Simulation summary

Ca₅N₂S₂ (space group C2/m) | r2SCAN meta-GGA | electron occupation of the 2p subshell per nitrogen atom: 4.9 | band center ε_2p − E_VBM of occupied N states: -0.67 eV | electron occupation of the 3p subshell per sulfur atom: 5.4 | band center ε_3p − E_VBM of occupied S states: -2.65 eV
CaCoPZn (space group P4/nmm) | r2SCAN meta-GGA | site-averaged Co spin moment (incl. induced contributions): 0.48 μ_B
Ag₂MnPd₃ (space group Cmmm) | r2SCAN meta-GGA | electronic DOS at the Fermi energy: 0.20 per eV per atom
BiF₈KSr₂ (space group I4/mmm) | r2SCAN meta-GGA | hole effective mass m_h* in the (001) plane: 3.6 m0 | m_h* (∥ c): 44 m0